DFT results

BaB2S6 [Cmce] was studied in GW (G0W0@r²SCAN), where its calculated smallest direct gap equals 4.34 eV, its QP renormalization factor Z_VBM equals 0.78, its quasi-particle pole strength at the conduction band bottom equals 0.79, its calculated E_gap with SO coupling equals 4.27 eV and its calculated direct gap Eg,dir with spin-orbit coupling included equals 4.34 eV.
La3O3(PO4) [#12] was studied in DFT-r2SCAN, where its La 5d electron count per atom (filled states) equals 1.1, its occupied La 5d band centre relative to the VBM equals -1.80 eV, its La 4f electron count per atom (filled states) equals 0.2, its occupied La 4f band centre relative to the VBM equals -0.95 eV, its P 3p electron count per atom (filled states) equals 1.0 and its occupied P 3p band centre relative to the VBM equals -5.01 eV.
Within DFT-r2SCAN, Fe14GaSi [P4/mmm] is found to have an unscreened plasma frequency of 4.16 eV, an rms Fermi velocity ⟨v_F²⟩^(1/2) of 4.12 ×10⁵ m/s, a product of electrical resistivity ρ and carrier mean free path λ of 14.0 ×10⁻¹⁶ Ω m², a lowest plasma frequency ωp of 3.53 eV, a max. plasma freq. of 4.44 eV and a resistivity–mean free path product along the best axis of 11.9 ×10⁻¹⁶ Ω m².
Within r²SCAN+rVV10, SnSb4Te7 [#164] is found to have a C11 of 78.2 GPa, a C12 of 19.6 GPa, a C13 of 21.1 GPa, a C33 of 37.6 GPa, a C44 of 24.9 GPa and a C14 of 12.6 GPa.